PBEsol run on CrNi5 (P4/mmm) finished: unit-cell edge length a = 2.440 angstrom, unit cell dimension c = 10.54 angstrom, crystal density = 9.142 g/cm^3, average nearest-neighbor distance = 2.440 angstrom, shortest interatomic contact = 2.440 angstrom
PBEsol run on Mn3Fe5 (11-20) surface (R-3m), 3.6 Å film (remark: not the ground state; doubtful) finished: E_surf = 3.6 J/m2
HSE06 run on La3RuIn, slab cut parallel to the (10-10) plane, about 13 Å thick (on the ordered crystal's own axes), with Sc for the outermost La finished: E_vac − EF = 3.3 eV
PBEsol run on BeSb2 (C2/c), lead at the antimony position (site 4 of 5), 6.25% Pb finished: calculated highest occupied to lowest unoccupied eigenvalue gap = 0.000 eV
HSE06 run on Cs2AuH5 (100) surface (I4mm), 12.4 Å film finished: CBM depth below vacuum = 1.2 eV
HSE06 run on Nb3WO6 (P1), neutral oxygen vacancy (site 1 of 2), 30-atom cell, from the pure elements (remark: doubtful: it includes the strain energy of another functional's geometry) finished: formation energy = 4.0 eV
LDA run on Y2Sc3AlN6 (C2), neutral aluminum vacancy, 48-atom cell, from the pure elements (remark: doubtful: it includes the strain energy of another functional's geometry) finished: formation energy = 6.8 eV
r2SCAN+SOC run on CuAuSn (I4/mmm) finished: volume = 18 A^3/atom
r²SCAN run on PdTeI (001) surface (P42/mmc), 8.4 Å film finished: DOS within ~0.2 eV of EF = 0.540 states/eV per atom
HSE06 run on NaAlPo2 (101) surface (I4/mcm), 5.3 Å film finished: calculated lowest direct band-gap energy E_dir = 2.417 eV
HSE06 run on Hf3ZrO8 (C2/m) finished: calculated largest Eg near the Fermi energy = 5.473 eV, calculated highest occupied to lowest unoccupied eigenvalue gap = 5.473 eV
HSE06 run on IrCo5Al6 (010) surface (Cmmm), 12.1 Å film finished: DOS within ~0.2 eV of EF = 0.273 states/eV per atom
r2SCAN+D4 run on CsNaHgTe2 (C2/m), neutral sodium vacancy, 30-atom cell finished: net magnetic moment of the simulation cell (spin only) = 1 Bohr magnetons, maximum site-projected spin moment = 0.131 Bohr magnetons
PBEsol+D3(BJ) run on Ge4Sn5SiC6 (Cm) finished: DOS within ~0.4 eV of EF = 0.095 states/eV per atom
LDA run on K2TlBr3 (Immm), (001) surface, 20.9 Å film (remark: doubtful: it includes the strain energy of another functional's geometry) finished: E_surf = 0.3 J/m2
LDA run on InAl5Se5S (Cm) (remark: doubtful: it includes the strain energy of another functional's geometry) finished: heat of formation = -0.7 eV per atom
rVV10 run on Sb4S2SeTe3 (Cm), sheet, 1 layer (remark: doubtful) finished: hole conductivity effective mass (directional harmonic mean) = 0.388 mₑ
DD-RSH-CAM run on ZnCr2SnO6 (R3) finished: calculated largest Eg near the Fermi energy = 5.199 eV, calculated highest occupied to lowest unoccupied eigenvalue gap = 5.199 eV, maximum site-projected spin moment = 2.677 Bohr magnetons
PBEsol run on Ta2NbSi2 (P4/mbm) finished: volume = 16 A^3/atom
PET-MAD-S 1.6 (machine-learned potential) run on BaSr2Cu (R3m), Hf substituting for Sr (site 1 of 2), 1 in 14 finished: substitution energy = 1.6 eV
TM run on Sr3Fe2PbO9 (P-3m1) finished: magnetic moment = 0.5 μ_B/atom
PBEsol run on ZrTa7Co2Ni2 (Cmm2) finished: volume = 15 A^3/atom
r2SCAN+D3(BJ) run on Y2Au2Bi (P4/mbm) finished: volume = 24 A^3/atom
PBEsol run on Sc3Co7Ga2 (C2/m), nickel at the cobalt position (6-fold site), 1 in 21 finished: DOS within ~0.4 eV of EF = 1.124 states/eV per atom, spin polarisation of the electronic states near the Fermi level = -34.90 %, net magnetic moment of the simulation cell (spin only) = 13.22 Bohr magnetons, maximum site-projected spin moment = 1.118 Bohr magnetons
TM run on ScNi2P2 (P-3m1), neutral phosphorus interstitial, 30-atom cell finished: DOS within ~0.4 eV of EF = 0.597 states/eV per atom
HSE06 run on Rh2Pd3, (0001) film, about 11 Å thick ({111} on the underlying cubic axes) finished: E_vac − EF = 5.1 eV
r²SCAN run on SrScCuTe3 (110) surface (Cmcm), 4.0 Å film finished: ionization potential (IP) = 4.8 eV
MACE-MPA-0 (machine-learned potential) run on Ag2Cu2Cd2SnGeSe8 (C2) finished: volume = 26 A^3/atom
MACE-MPA-0 (machine-learned potential) run on Lu4Sc2Zn5Si (Cm) finished: bulk elastic modulus = 66 GPa
PBEsol run on Au2Cu (10-10) surface (P-62m), 13.0 Å film finished: E_surf = 1.2 J/m2
HISS run on MgCd4S3Se2 (P1), neutral selenium vacancy (site 2 of 2), 30-atom cell finished: calculated largest Eg near the Fermi energy = 2.337 eV, calculated highest occupied to lowest unoccupied eigenvalue gap = 2.337 eV
r²SCAN run on CaPt3B (P-6m2), neutral Ca-on-Pt antisite, 30-atom cell finished: DOS within ~0.4 eV of EF = 0.300 states/eV per atom